Simulation summary

| Compound | Space group | Case | Functional | Result | experiment |
|---|---|---|---|---|---|
| Sr2AgHgBi2 | P3m1 | -1.5% biaxial strain in the (0001) plane | HSE06 | theoretical electronic band gap 0.0 eV | - |
| B4 Mn3 | Immm | -1% biaxial strain in the (010) plane | PBEsol | N(E) within ~0.2 eV of E_F 0.618 states/eV per atom; spin polarization P close to the Fermi level 17.40 %; max. atomic spin moment m_s 1.573 μ_B; strain energy 2.657 meV atom⁻¹; mean in-plane normal stress in the tension-positive convention -5.621 GPa | unstrained B4 Mn3 (Immm): ordered moment 0.44 μB (powder, for Mn, Mn at 4(g) site, neutron diffraction) |